DFT results

With PET-MAD (a learned potential), we obtain for N hopping along Si⁰-Si³⁺-S(for O) at a rough Si(001)/SiO2 interface (entry 19: Si-Si 2.35 Å, Si-O-Si 140°) a formation energy with respect to the atom in crystalline silicon of -1.86 eV and a migration energy of 3.17 eV.
Calculations on As hopping along Si³⁺-O-Si³⁺ at a Si(111)/SiO2 interface, model A (across 14: Si-O-Si 136°) at -7.0% strain with PET-MAD (a learned potential) yield a formation energy with respect to the atom in crystalline silicon of 4.41 eV and a migration energy of 0.239 eV.
With PET-MAD (a learned potential), we obtain for Ge migration along Si²⁺-O-Si⁴⁺ at the Si(001)/SiO₂ interface under -5.0% strain (model A, across site 3, Si-O-Si angle 126°) a formation energy with respect to the atom in crystalline silicon of 2.99 eV and an energy change ΔE of the diffusion jump of 1.22 eV.
Calculations on C hopping along Ge(for Si⁰)-Si³⁺-O at a Si(110)/SiO2 interface, model A (entry 7: Si-Si 2.34 Å, Si-O-Si 131°) at -0.1% strain with PET-MAD (a learned potential) yield a formation energy with respect to the atom in crystalline silicon of 1.15 eV and an energy change ΔE of the diffusion jump of 3.31 eV.
Calculations on Bi hopping along Si⁰-Si³⁺-O at a Si(001)/SiO2 interface, model B (entry 5: Si-Si 2.34 Å, Si-O-Si 137°) at +0.4% strain with PET-MAD (a learned potential) yield a formation energy with respect to the atom in crystalline silicon of 1.39 eV and a migration energy of 1.02 eV.
With HSE06 (VASP, on relaxed structures), we obtain for C hopping along NH(for O)-Si⁴⁺-O at a Si(110)/SiO2 interface, model A (around 8: Si-O-Si 129° and 153°) a formation energy with respect to the atom in crystalline silicon of 2.75 eV and an energy change ΔE of the diffusion jump of 1.46 eV.
Calculations on Si hopping along Si⁰-C(for Si¹⁺)-O at a Si(110)/SiO2 interface, model D (entry 50: Si-Si 2.33 Å, Si-O-Si 149°) with PET-MAD (a learned potential) yield a formation energy with respect to the atom in crystalline silicon of 3.48 eV and an energy change ΔE of the diffusion jump of -5.45 eV.
With PET-MAD (a learned potential), we obtain for S diffusing via O-Si⁴⁺-O in a-SiO₂ (model C, site 38, Si-O-Si bond angles of 127° and 138°) a formation energy with respect to the atom in crystalline silicon of 2.06 eV and an energy change ΔE of the diffusion jump of 0.450 eV.
With PET-MAD (a learned potential), we obtain for interfacial Se migration in Si(001)/SiO₂ at ε = -8.0% (model A, O–Si⁴⁺–O path around site 16, θ(Si–O–Si) = 140° and 162°) a formation energy with respect to the atom in crystalline silicon of 2.90 eV and a migration energy of 0.559 eV.
With PET-MAD (a learned potential), we obtain for P hopping along Si²⁺-O-Si²⁺ at a thick Si(001)/SiO2 interface, model D (across 19: Si-O-Si 147°) at +0.5% strain a formation energy with respect to the atom in crystalline silicon of 3.04 eV and an energy change ΔE of the diffusion jump of -0.0577 eV.
With PET-MAD (a learned potential), we obtain for the N hop along O–Al_Si–O at Si(110)/SiO₂ (model A, site 29, Al at the Si⁴⁺ position, θ(Si–O–Si) = 143°, 157°) at strain ε = -1.2% a formation energy with respect to the atom in crystalline silicon of 3.54 eV and an energy change ΔE of the diffusion jump of 0.646 eV.
Calculations on C hopping along Si⁴⁺-O-Si⁴⁺ in amorphous SiO2, model C (across 10: Si-O-Si 125°) with PET-MAD (a learned potential) yield a formation energy with respect to the atom in crystalline silicon of 4.81 eV and a migration energy of 0.649 eV.
With PET-MAD (a learned potential), we obtain for the Si³⁺–O–Si⁴⁺ migration path of Ga across site 2 (Si(001)/SiO₂ interface, model B, θ(Si–O–Si) = 125°) at a strain of +4.0% a formation energy with respect to the atom in crystalline silicon of 2.05 eV and an energy change ΔE of the diffusion jump of -0.242 eV.
With PET-MAD (a learned potential), we obtain for the silicon diffusion step around site 18 (Si–O–Si = 144° and 154°) of (001)Si/SiO₂ interface model A, following CH₂–Si(IV)–NH with CH₂ and NH on O sites a formation energy with respect to the atom in crystalline silicon of 3.40 eV and an energy change ΔE of the diffusion jump of 0.593 eV.
Calculations on H hopping along Si⁰-Si³⁺-O at a Si(110)/SiO2 interface, model H (entry 52: Si-Si 2.31 Å, Si-O-Si 146°) with hybrid DFT (HSE06) yield a formation energy with respect to the atom in crystalline silicon of -0.243 eV, an energy change ΔE of the diffusion jump of 0.507 eV and a migration energy of 1.15 eV.
Calculations on Si diffusion along the O–Si⁴⁺–O path at the SiO₂/Si(110) interface (model D, hop around site 18, ∠Si–O–Si = 130° and 127°) with PET-MAD (a learned potential) yield a formation energy with respect to the atom in crystalline silicon of 3.98 eV and an energy change ΔE of the diffusion jump of 0.0869 eV.
Calculations on interfacial Ba migration in Si(111)/SiO₂ at ε = -2.4% (model A, O–Si⁴⁺–O path around site 22, θ(Si–O–Si) = 141° and 128°) with PET-MAD (a learned potential) yield a formation energy with respect to the atom in crystalline silicon of -4.06 eV and an energy change ΔE of the diffusion jump of -0.0198 eV.
Calculations on Si hopping along Si¹⁺-Ge(for Si²⁺)-O at a Si(110)/SiO2 interface, model D (entry 71: Si-Si 2.49 Å, Si-O-Si 163°) at +2.0% strain with PET-MAD (a learned potential) yield a formation energy with respect to the atom in crystalline silicon of 2.65 eV and an energy change ΔE of the diffusion jump of -0.396 eV.
With r2SCAN (VASP, relaxed), we obtain for Cs hopping along NH(for O)-Si⁴⁺-O in amorphous SiO2, model A (around 116: Si-O-Si 154° and 141°) a formation energy with respect to the atom in crystalline silicon of -5.32 eV and a migration energy of 2.89 eV.
With PET-MAD (a learned potential), we obtain for N hopping along Si¹⁺-Si¹⁺-O at a Si(110)/SiO2 interface, model A (entry 29: Si-Si 2.38 Å, Si-O-Si 143°) at -1.2% strain a formation energy with respect to the atom in crystalline silicon of -1.28 eV and an energy change ΔE of the diffusion jump of 4.02 eV.
With hybrid DFT (HSE06), we obtain for Se hopping along Si⁴⁺-O-Al(for Si⁴⁺) in amorphous SiO2, model B (across 2: Si-O-Si 117°) a formation energy with respect to the atom in crystalline silicon of -0.354 eV, an energy change ΔE of the diffusion jump of -1.46 eV and a migration energy of 0.141 eV.
With hybrid DFT (HSE06), we obtain for Pb hopping along Si⁰-Ge(for Si³⁺)-S(for O) at a Si(001)/SiO2 interface, model A (entry 1: Si-Si 2.39 Å, Si-O-Si 118°) at +2.5% strain a formation energy with respect to the atom in crystalline silicon of 2.56 eV and an energy change ΔE of the diffusion jump of -0.928 eV.
Calculations on sulfur diffusion via Si⁰–Si²⁺–Ge, with Ge on the O site, in SiO₂/Si(001) interface model B (entry 45: d(Si–Si) = 2.33 Å, ∠Si–O–Si = 149°) with hybrid DFT (HSE06) yield a formation energy with respect to the atom in crystalline silicon of -1.29 eV, an energy change ΔE of the diffusion jump of -0.704 eV and a migration energy of 1.67 eV.
With PET-MAD (a learned potential), we obtain for B hopping along O-Si⁴⁺-O at a Si(111)/SiO2 interface, model A (around 4: Si-O-Si 124° and 127°) a formation energy with respect to the atom in crystalline silicon of 2.29 eV and an energy change ΔE of the diffusion jump of 0.368 eV.